Calculated properties

crystal, space group, method, result
Sr6La2Al5Ta3O24, "R-3m, rhombohedral", DFT (r2SCAN), shortest Al–O bond length 1.90 Å; shortest Ta–O bond length 1.97 Å; shortest La–O bond length 2.60 Å; shortest Sr–O bond length 2.68 Å
La2InGa4Al3, "P-4m2, tetragonal", DFT (r2SCAN), shear modulus G 25.4 GPa; elastic modulus (E) 67.9 GPa; ν 0.34; density ρ 5.81 g/cc; bulk modulus B 67.8 GPa; A^U 1.6